1. β-platinum(II) iodide (P2$_{1}$/c), (0 0 1) surface, 6.7 Å thick: MACE-MPA-0+D3(BJ) (machine-learned potential) surface energy 0.61 J/m2